intermetallic Pd<sub>6</sub>ZnBi (No. 123), neutral Zn<sub>Bi</sub> center, 32-atom cell, chemical potentials of the pure elements | r2SCAN+SOC (remark: doubtful: it includes the strain energy of another functional's geometry) | formation energy: -0.03 eV
VNbMo2O10 (P4mm), neutral O vacancy (next to 1 Mo and 1 Nb), 28-atom cell, from the pure elements | LDA (remark: doubtful: it includes the strain energy of another functional's geometry) | formation energy: 5.93 eV
yttrium scandium indium nitride (Y<sub>2</sub>Sc<sub>2</sub>In<sub>3</sub>N<sub>7</sub>) (No. 12), neutral V<sub>Y</sub> center, 42-atom cell, chemical potentials of the pure elements | r²SCAN | formation energy: 8.79 eV
AgSeO3, neutral O vacancy (VO) (3-fold site) in a sheet, 20-atom supercell, referenced to the pure elements | GGA-PBEsol | formation energy: -0.20 eV
LaAuAl (Imm2), neutral La-on-Au antisite, 24-atom cell, from the pure elements | SevenNet-0 (machine-learned potential) | formation energy: 2.09 eV
AlGa<sub>2</sub>PSb<sub>2</sub> (No. 1), neutral Al<sub>Ga</sub> center (site 3 of 4), 36-atom cell, chemical potentials of the pure elements | PET-OMAD-S (machine-learned potential) | formation energy: -0.16 eV
intermetallic Y<sub>6</sub>GaSn<sub>2</sub> (No. 189), neutral V<sub>Sn</sub> center, 27-atom cell, chemical potentials of the pure elements | LDA (remark: doubtful: it includes the strain energy of another functional's geometry) | formation energy: 3.45 eV
rubidium manganese selenide (Rb<sub>2</sub>Mn<sub>3</sub>Se<sub>4</sub>) (No. 72), neutral V<sub>Mn</sub> center (site 2 of 2), 36-atom cell, chemical potentials of the pure elements | HSE (remark: not the ground state; doubtful: it includes the strain energy of another functional's geometry) | formation energy: 3.59 eV